r²SCAN + SOC predicts that silver tantalate (AgTaO3) [P4/mbm, no. 127] has a spin splitting of the valence band of 0.00 meV, a coefficient α of the SOC-induced valence-band spin splitting of 0.00 eV Å, a conduction band spin-splitting energy of 0.00 meV and a conduction-band spin-splitting constant α of 0.00 eV Å. DFT-r2SCAN gives HfNb2N (hafnium niobium nitride) [P4/nmm, no. 129] a C11 of 285 GPa, a C12 of 158 GPa, a C13 of 162 GPa, a C33 of 320 GPa, a C44 of 46.7 GPa and a C66 of 87.1 GPa. r²SCAN+rVV10 gives YTeCl [Pmmn, no. 59] a first-neighbor distance r(Y–Cl) of 2.66 Å and a first-neighbor distance r(Y–Te) of 3.04 Å. DFT-r2SCAN gives ordered HfCoIrGa0.5Al0.5 [P-4m2, no. 115] a maximum local spin magnetic moment μ_spin within a sphere of 1.45 Bohr magnetons, a mean spin splitting ⟨ΔEs⟩ of the filled bands (topmost 1 eV) of 0.022 eV, an average spin splitting within 1 eV above the conduction band minimum of 0.033 eV and an energy by which the best altermagnetic configuration is favored over the best non-altermagnetic one of -1.8 meV per magnetic atom. DFT-HSE06 gives NiTi(PO4)2 [P2_1/m, no. 11] a computed direct band gap of 4.18 eV. r²SCAN+U predicts that LiNi(CO3)(SO4) [P21] has an electron density-of-states effective mass of 24 m_e, a conduction-band effective DOS at room temperature of 2.9e+21 cm⁻³, an energy separation to the next conduction band of the same spin of 0.00 eV, an effective mass of a hole (m*h) of 4.2 m_e, a density-of-states mass md* for holes of 7.6 m_e and an effective density of states at the valence band edge at room temperature of 5.3e+20 cm⁻³. DFT-r2SCAN gives Li6CrH8 (lithium chromium hydride) [Fm-3m, no. 225] a Re(ε) at 633 nm of 2.9 and an imaginary permittivity ε″ at 633 nm of 0.53. DFT-HSE06 gives Na3Nd2PmTe6 (sodium neodymium promethium telluride) [C2/m, no. 12] (remark: 4f levels left out) a computed direct band gap of 2.27 eV, a computed Eg^SOC of 1.42 eV and a computed SOC-corrected minimum direct gap of 2.14 eV. DFT-r2SCAN predicts that Ti10Al3Sb3 (titanium aluminum antimonide) [P-62m, no. 189] has a bare plasma frequency ωpl of 2.19 eV, a root mean square (RMS) electron velocity on the Fermi surface of 2.36 ×10⁵ m/s, a resistivity–mean free path product (ρλ) of 25.3 ×10⁻¹⁶ Ω m², a minimum unscreened plasma frequency of 1.85 eV, a maximum plasma frequency of 2.76 eV and a ρ × λ (best axis) of 17.5 ×10⁻¹⁶ Ω m². DFT-r2SCAN gives BaAuAl2Si (barium gold aluminum silicide) [I4mm, no. 107] a g(EF) of 0.30 per eV per atom. DFT-r2SCAN gives HfRhPdCu [F-43m] a Fermi-level DOS including spin-orbit effects of 0.44 per eV per atom. r²SCAN+rVV10 shifted to the HSE06 gap predicts that Tl2AcPuS4 [P2/m] has a computed absorption onset energy minus bandgap of 0.44 eV, a direct optical absorption onset E_onset at 10 μm⁻¹ of 2.96 eV, a direct absorption coefficient at 589 nm of 0.00 per μm and a η_max of an ideal 0.5 μm thick solar cell (direct transitions only) of 7.2 %. DFT-r2SCAN gives SrRhGa3 [P63/mmc] a volume per atom of 19.9 Å3/atom. DFT-r2SCAN predicts that ScHf2Co9 intermetallic [R-3m, no. 166] has an abs(m_spin) on Sc (SOC) of 0.33 Bohr magnetons, an abs(m_spin) on Hf (SOC) of 0.33 Bohr magnetons and a total spin magnetization with SOC of 11.53 μB per formula unit. DFT-r2SCAN predicts that YIn4 intermetallic [Imma, no. 74] has a reflectivity at 450 nm of 73 %, a reflectivity at 550 nm of 73 %, a reflectivity at 633 nm of 73 % and a reflectivity at 650 nm of 73 %. DFT-r2SCAN predicts that Y7Fe2Se2 [Imm2] has a mean Bader effective charge QB of Y of 1.19 e, a mean Bader effective charge QB of Fe of -2.54 e and a mean Bader effective charge QB of Se of -1.63 e. r²SCAN+U predicts that NaLiNi(PO4)F [P2_1/c, no. 14] has a C11 of 150 GPa, a C12 of 71.0 GPa, a C13 of 61.4 GPa, a C22 of 180 GPa, a C23 of 56.3 GPa and a C33 of 167 GPa. r²SCAN+U gives Li3Mn5Cr3O16 (lithium manganese chromium oxide) [Cm, no. 8] an energy above the hull (EAH) of 12 meV/atom and a mass density of 4.30 g cm⁻³. DFT-r2SCAN predicts that BaPdZn2 intermetallic [R-3m, no. 166] has an average Bader volume per Ba atom of 30.6 Å³, an average Bader volume per Pd atom of 27.1 Å³ and an average Bader volume per Zn atom of 19.4 Å³. DFT-r2SCAN predicts that VCr2C (vanadium chromium carbide) [Cmcm, no. 63] has an average Bader volume per V atom of 9.6 Å³, an average Bader volume per Cr atom of 10.2 Å³ and an average Bader volume per C atom of 9.5 Å³. r²SCAN+rVV10 predicts that ordered Hf0.5Ti0.5Se2 [P2/m, no. 10] has a mean Bader effective charge QB of Hf of 2.05 e, a mean Bader effective charge QB of Ti of 1.74 e and a mean Bader effective charge QB of Se of -0.95 e. DFT-r2SCAN predicts that Sc4GePSe2 [P2/m, no. 10] has an average Bader volume per Sc atom of 11.2 Å³, an average Bader volume per Ge atom of 29.6 Å³, an average Bader volume per P atom of 28.3 Å³ and an average Bader volume per Se atom of 29.6 Å³. DFT-r2SCAN gives YScMg4Zn2 intermetallic [P-4m2, no. 115] a bare plasma frequency ωpl of 4.59 eV, a root mean square (RMS) electron velocity on the Fermi surface of 6.29 ×10⁵ m/s, a resistivity–mean free path product (ρλ) of 15.2 ×10⁻¹⁶ Ω m², a minimum unscreened plasma frequency of 4.57 eV, a maximum plasma frequency of 4.61 eV and a ρ × λ (best axis) of 15.2 ×10⁻¹⁶ Ω m². DFT-r2SCAN gives SrZn2F7 (strontium zinc fluoride) [Cmmm, no. 65] (remark: elastically unstable) a mass density of 4.75 g cm⁻³. r²SCAN+U gives KAlVF6 (potassium aluminum vanadium fluoride) [Imma, no. 74] an electron effective mass along a of 0.58 m_e, a c-axis electron effective mass of 0.60 m_e and a me* along b of 0.61 m_e. r²SCAN shifted to the HSE06 gap gives CsDy(SeO4)2 [P-3, no. 147] a RI (long-wavelength limit) of 1.61, an electronic part of the relative permittivity (εel) of 2.60, an index of refraction at 589 nm of 1.63, an optical birefringence (λ → ∞) of 0.019, a birefringence at a wavelength of 589 nm of 0.019 and an Abbe number Vd of 56. r²SCAN shifted to the HSE06 gap gives Ra2AcOsO6 (radium actinium osmium oxide) [Fm-3m, no. 225] a RI (long-wavelength limit) of 2.17, an electronic part of the relative permittivity (εel) of 4.72, an index of refraction at 589 nm of 2.29, a direct optical absorption onset E_onset at 1 μm⁻¹ of 2.85 eV, a computed absorption onset energy minus bandgap of 0.72 eV and a direct optical absorption onset E_onset at 10 μm⁻¹ of 2.93 eV. DFT-r2SCAN predicts that Sr4Mg3Pd2 intermetallic [C2/m, no. 12] (remark: metallic, and in good metals electrons carry most of the heat) has a ratio of bulk modulus to shear modulus of 2.07, a longitudinal sound velocity vL of 3.33 km s⁻¹, a transverse sound velocity of 1.80 km s⁻¹, an average speed of sound of 2.01 km s⁻¹, a Debye temperature TD of 190 K and a theoretical minimum κL of 0.39 W/m·K. DFT-r2SCAN gives Sc2Co3Pd intermetallic [P6_3/mmc, no. 194] a heat of formation of -0.41 eV per atom. DFT-r2SCAN predicts that TiFeGe2 [Pbam] has a titanium 3d occupation number per atom of 3.0, a centroid of the occupied Ti 3d PDOS (EF = 0) of -2.02 eV, an iron 3d occupation number per atom of 6.9, a centroid of the occupied Fe 3d PDOS (EF = 0) of -2.69 eV, a germanium 4s occupation number per atom of 1.4 and a centroid of the occupied Ge 4s PDOS (EF = 0) of -9.23 eV. DFT-HSE06 gives Pd2Pt2Sn intermetallic [C2/m, no. 12] a computed electronic band gap of 0.00 eV. DFT-r2SCAN predicts that Nb4WMn5 intermetallic [P4/mmm, no. 123] has a CIELAB lightness L* of 83, an a* value of 1, a CIELAB b* of 2 and a chroma C* of 2.